Calculated properties

With r2SCAN meta-GGA, we obtain for neutral interstitial He (He(i)) in Cs2LiMnH6 (P-3) (30-atom host supercell) a cell spin magnetic moment of 6 μB and a maximum site-projected spin moment of 2.081 μB.

Calculations on a neutral S vacancy (V(S)) (4-fold site) in MgMnBi2S4Cl2 (C2/m) (30-atom host supercell) with r2SCAN+rVV10 (remark: not the ground state) yield a cell spin magnetic moment of 15 μB and a maximum site-projected spin moment of 4.457 μB.

Calculations on Bi substituting for W in WPbO4 (P213) (1 in 4) with DFT-LDA (remark: doubtful) yield a cell spin magnetic moment of 0.357 μB and a maximum site-projected spin moment of 0.072 μB.

With DFT (PBEsol), we obtain for a neutral O vacancy (V(O)) (site 3 of 7) in Gd2CuS2Te2O14 (P-1) (42-atom host supercell) a cell spin magnetic moment of 30 μB and a maximum site-projected spin moment of 6.870 μB.

With r2SCAN+rVV10, we obtain for Au-site Pt (Pt(Au)) (site 1 of 3) in ScAu3O6 (P-1) (site fraction 1/9) a cell spin magnetic moment of 1 μB and a maximum site-projected spin moment of 0.405 μB.

With r2SCAN+rVV10, we obtain for Pd substituting for Ni in Mg3NiO4 (Pm-3m) (1 in 8) a cell spin magnetic moment of 0.000 μB and a maximum site-projected spin moment of 1.571 μB.

With HSE06 hybrid DFT, we obtain for Fe3Ni (P2/m) a cell spin magnetic moment of 38.66 μB and a maximum site-projected spin moment of 3.094 μB.

With HSE12, we obtain for neutral interstitial N (N(i)) in Mg14MnGa (P-6m2) (48-atom host supercell) (remark: doubtful) a cell spin magnetic moment of 12.9 μB.

Calculations on a neutral vanadium vacancy (Vac(V)) in NiV2O6 (C2/c) (36-atom host supercell) with DFT (PBEsol) (remark: doubtful: the cell isn't fully relaxed) yield a cell spin magnetic moment of 7 μB and a maximum site-projected spin moment of 1.524 μB.

With DFT-LDA, we obtain for F-site O (O(F)) in Na2SnF6 (P-31m) (site fraction 1/36) a cell spin magnetic moment of 1 μB and a maximum site-projected spin moment of 0.944 μB.

With WC, we obtain for O-site N (N(O)) (site 1 of 2) in KNaWO2F4 (P4/nmm) (x_N = 25%) a cell spin magnetic moment of 1 μB and a maximum site-projected spin moment of 0.443 μB.

With EV93, we obtain for S substituting for Ge in B20 RuGe (P213) (1 in 16) (remark: doubtful: a missing or small moment may come from starting with too little spin, or none) a cell spin magnetic moment of 0.028 μB and a maximum site-projected spin moment of 0.007 μB.

Calculations on Mo substituting for Zn in Cu2ZnSnS4 (I-42m) (1 in 5) with DFT (PBEsol) (remark: doubtful: the moment doesn't fit the electron count, so bands are partly filled on this k-mesh) yield a cell spin magnetic moment of 1.05 μB and a maximum site-projected spin moment of 0.594 μB.

Calculations on Zr-site Sc (Sc(Zr)) in ZrGeO4 (C2/c) (site fraction 1/4) with r2SCAN meta-GGA yield a cell spin magnetic moment of 0.999 μB and a maximum site-projected spin moment of 0.084 μB.

With TM, we obtain for Si-site Bi (Bi(Si)) in AlSiCN (P3m1) (site fraction 1/18) a cell spin magnetic moment of 1 μB and a maximum site-projected spin moment of 0.171 μB.

Calculations on a neutral O vacancy (V(O)) (5-fold site) in Ca6RuO8 (I4/mmm) (30-atom host supercell) with r2SCAN meta-GGA yield a cell spin magnetic moment of 4 μB and a maximum site-projected spin moment of 1.474 μB.

Calculations on Cu-site Au (Au(Cu)) in elpasolite Rb2NaCuF6 (site fraction 1/4) with r2SCAN meta-GGA yield a cell spin magnetic moment of 4 μB and a maximum site-projected spin moment of 1.149 μB.

Calculations on Au substituting for Fe in LiLa2FeO6 (R-3) (1 in 4) with r2SCAN+rVV10 (remark: not the ground state) yield a cell spin magnetic moment of 9 μB and a maximum site-projected spin moment of 2.454 μB.

Calculations on Y substituting for Ba in LiBaAs (P-6m2) (1 in 8) with DFT-LDA (remark: doubtful) yield a cell spin magnetic moment of 0.172 μB and a maximum site-projected spin moment of 0.023 μB.

Calculations on a neutral Al vacancy (site 1 of 5) in InAl7N8 (Cm) (32-atom cell) with r2SCAN+rVV10 yield a cell spin magnetic moment of 3 μB and a maximum site-projected spin moment of 0.600 μB.

Calculations on La substituting for Sr in SrCuW2O8 (P-1) (1 in 4) with r2SCAN meta-GGA (remark: doubtful: two programs disagree under PBEsol) yield a cell spin magnetic moment of 3 μB.

With DFT (PBEsol), we obtain for Ru-site Si (Si(Ru)) in Ba2LaRuO6 (P-1) (site fraction 1/4) (remark: not the ground state) a cell spin magnetic moment of 8 μB and a maximum site-projected spin moment of 1.460 μB.

Calculations on a neutral K interstitial in KCdSbCl6 (P312) (27-atom cell) with r2SCAN meta-GGA (remark: doubtful: two programs disagree under PBEsol) yield a cell spin magnetic moment of 1 μB and a maximum site-projected spin moment of 0.481 μB.

Calculations on Co substituting for Bi in tetragonal zircon BiVO4 (I41/amd) (25% Co) with LAK yield a cell spin magnetic moment of 4 μB and a maximum site-projected spin moment of 3.027 μB.

With r2SCAN meta-GGA, we obtain for Tl-site Zn (Zn(Tl)) in MgTlF3 fluoroperovskite (site fraction 1/8) a cell spin magnetic moment of 1 μB and a maximum site-projected spin moment of 0.344 μB.

With r2SCAN+rVV10, we obtain for Zn-site Cr (Cr(Zn)) in ZnO (site fraction 1/24) (remark: doubtful: the moment doesn't fit the electron count, so bands are partly filled on this k-mesh) a cell spin magnetic moment of 3.599 μB and a maximum site-projected spin moment of 2.907 μB.

Calculations on Np-site Y (Y(Np)) in NpCuPO (P4/nmm) (site fraction 1/8) with HSE06 hybrid DFT yield a cell spin magnetic moment of 21.3 μB and a maximum site-projected spin moment of 2.837 μB.

Calculations on N-site B (B(N)) (site 4 of 8) in Ti2Mo5CrN8 (P3m1) (x_B = 12.5%) with HSE06 hybrid DFT yield a cell spin magnetic moment of 0.506 μB and a maximum site-projected spin moment of 0.389 μB.

With r2SCAN meta-GGA, we obtain for neutral interstitial C (C(i)) in RhCo3 (P63/mmc) (24-atom host supercell) (remark: doubtful) a cell spin magnetic moment of 38.15 μB.

With WC, we obtain for Ni substituting for Zn (site 2 of 2) in MgZn4O5 (Immm) (1 in 20) a cell spin magnetic moment of 2 μB and a maximum site-projected spin moment of 1.529 μB.

Calculations on Sr-site Na (Na(Sr)) (site 2 of 2) in alpha-SrSiO3 (C2/c) (site fraction 1/6) with optB88-vdW yield a cell spin magnetic moment of 0.993 μB and a maximum site-projected spin moment of 0.093 μB.

Calculations on Pb-site Bi (Bi(Pb)) in PbTiO3 (P21/m) (site fraction 1/6) with TM yield a cell spin magnetic moment of 1 μB and a maximum site-projected spin moment of 0.342 μB.